[r²SCAN+U] YAg3Ni4O12 (Im-3): average QTAIM charge of Ag = 1.24 e, average QTAIM charge of Y = 2.29 e, average QTAIM charge of Ni = 1.48 e, average QTAIM charge of O = -0.99 e
[r²SCAN] ordered Sr1.25Ca0.75Si (Pm): V/N = 31.1 Å³/atom